DFT results

With DFT (PBEsol), we obtain for barium replacing rubidium in ordered Cs0.5Rb0.5BrF [I4mm] (substituted fraction x = 1/5) a substitution energy E_sub of -2.59 eV. With r2SCAN+D3(BJ)-ATM, we obtain for cadmium replacing tin in Sr2SnO4 [P42/ncm] (substituted fraction x = 1/4) a substitution energy E_sub of 5.68 eV. With HSE06 hybrid DFT, we obtain for N substituting for O in BaVO2H [Pmmm] (1 in 12) (remark: doubtful: it includes the strain energy of another functional's geometry) a substitution energy E_sub of 3.67 eV. Calculations on antimony replacing silicon in chalcopyrite MgSiAs2 [I-42d] (substituted fraction x = 1/16) with rMS-RPBEl (remark: doubtful: it includes the strain energy of another functional's geometry) yield a substitution energy E_sub of 1.51 eV. With HSE06 hybrid DFT, we obtain for mercury replacing cadmium (next to 4 Te) in PbCd2STe2 [P3m1] (substituted fraction x = 1/8) a substitution energy E_sub of 0.66 eV. Calculations on Sb substituting for Ge (site 4 of 6) in Ge3Si [P21/m] (1 in 24) with HSE06 hybrid DFT (remark: doubtful: it includes the strain energy of another functional's geometry) yield a substitution energy E_sub of 1.07 eV. With HSE06 hybrid DFT, we obtain for Se substituting for Te in Zr3Te [P4/mmm] (1 in 8) a substitution energy E_sub of -0.10 eV. With r2SCAN+rVV10, we obtain for antimony replacing selenium (next to 4 Hg) in ordered Mg0.6Hg0.4Se [I-4m2] (substituted fraction x = 1/25) a substitution energy E_sub of 1.59 eV. With r2SCAN+D3(BJ)-ATM, we obtain for Zn substituting for Ga (3-fold site) in MoGa3 [P42/mnm] (1 in 24) a substitution energy E_sub of 0.87 eV. With DFT-LDA, we obtain for selenium replacing oxygen (site 3 of 4) in ordered Sn0.25Ge0.75O2 [P2/m] (substituted fraction x = 1/32) (remark: doubtful: it includes the strain energy of another functional's geometry) a substitution energy E_sub of 6.15 eV. With HSE06 hybrid DFT, we obtain for bromine replacing selenium in ordered MgSe0.25Te0.75 [R3m] (substituted fraction x = 1/4) (remark: doubtful: it includes the strain energy of another functional's geometry) a substitution energy E_sub of 1.75 eV. Calculations on fluorine replacing oxygen (1-fold site) in SrFeCr2O8 [P-3] (substituted fraction x = 1/24) with r2SCAN+rVV10 (remark: doubtful: it includes the strain energy of another functional's geometry) yield a substitution energy E_sub of -0.88 eV. Calculations on Ge substituting for Ga in Co7Ga [Fm-3m] (1 in 4) with r2SCAN meta-GGA yield a substitution energy E_sub of 0.29 eV. With r2SCAN meta-GGA, we obtain for gallium replacing zinc (site 3 of 3) in CaZn11 [I41/amd] (substituted fraction x = 1/22) a substitution energy E_sub of 0.17 eV. With GAM, we obtain for Ge substituting for Ga in SrZn3Ga [I4mm] (1 in 5) a substitution energy E_sub of -0.01 eV. With WC, we obtain for silver replacing copper in Na5CuO2S [P4/mmm] (substituted fraction x = 1/4) (remark: doubtful: it includes the strain energy of another functional's geometry) a substitution energy E_sub of 0.66 eV. With HSE06 hybrid DFT, we obtain for arsenic replacing phosphorus (site 1 of 8) in ordered Ga1.5Al1.5BP4 [R3m] (substituted fraction x = 1/24) (remark: doubtful: it includes the strain energy of another functional's geometry) a substitution energy E_sub of 0.01 eV. Calculations on gold replacing rhodium in TiRhCo2 [P4/mmm] (substituted fraction x = 1/8) with r2SCAN+rVV10 (remark: doubtful: a missing or small moment may come from starting with too little spin, or none) yield a substitution energy E_sub of 0.53 eV. Calculations on Ni substituting for Cu in CuBS2 [I-42d] (1 in 8) with DFT-LDA (remark: doubtful: it includes the strain energy of another functional's geometry) yield a substitution energy E_sub of 0.45 eV. With DFT (PBEsol), we obtain for palladium replacing ruthenium in pyrite-type RuO2 (substituted fraction x = 1/8) a substitution energy E_sub of 1.61 eV. Calculations on manganese replacing zinc in ZnTe [F-43m] (substituted fraction x = 1/16) with r2SCAN meta-GGA yield a substitution energy E_sub of -0.01 eV. With DFT (PBEsol), we obtain for lutetium replacing platinum in MgAgAs-type TiPtGe (substituted fraction x = 1/8) a substitution energy E_sub of 1.78 eV. With MACE-MPA-0 (machine-learned potential), we obtain for zinc replacing germanium (5-fold site) in La2ScRh4Ge3 [C222] (substituted fraction x = 1/9) a substitution energy E_sub of 1.18 eV. With PET-OMat-S (machine-learned potential), we obtain for potassium replacing barium in BaIrF6 [R-3m] (substituted fraction x = 1/8) a substitution energy E_sub of 3.88 eV. With r2SCAN+D3(BJ)+SOC, we obtain for lanthanum replacing strontium in SrAgCu2Sb2 [P-3m1] (substituted fraction x = 1/4) (remark: doubtful: it includes the strain energy of another functional's geometry) a substitution energy E_sub of -0.73 eV. With r2SCAN meta-GGA, we obtain for titanium replacing indium in ordered In0.5Ga0.5AlO3 [R-3] (substituted fraction x = 1/4) (remark: doubtful: the run may have ended in a false, metastable or unconverged electronic or spin state) a substitution energy E_sub of -3.01 eV. With r2SCAN meta-GGA, we obtain for Li substituting for Ga in Ta2GaC MAX phase [P63/mmc] (1 in 8) a substitution energy E_sub of 1.16 eV. With r2SCAN meta-GGA, we obtain for phosphorus replacing boron in Sc2Rh5AlB2 [P4/mbm] (substituted fraction x = 1/8) a substitution energy E_sub of -0.18 eV. With DFT (PBEsol), we obtain for titanium replacing manganese (5-fold site) in Mn3N2 [P4/mmm] (substituted fraction x = 1/24) a substitution energy E_sub of -2.56 eV. With DFT (PBEsol), we obtain for F substituting for O (next to 1 Hf and 2 Ti) in HfTi2GeO8 [Immm] (1 in 32) a substitution energy E_sub of -0.40 eV. Calculations on sulfur replacing arsenic (site 2 of 2) in ordered In0.5Ga0.5As0.375Sb0.625 [P1] (substituted fraction x = 1/6) with r2SCAN meta-GGA (remark: doubtful) yield a substitution energy E_sub of -0.11 eV. Calculations on bismuth replacing scandium (site 1 of 3) in Y3Sc5S8 [R-3m] (substituted fraction x = 1/10) with DFT (PBEsol) yield a substitution energy E_sub of 4.23 eV.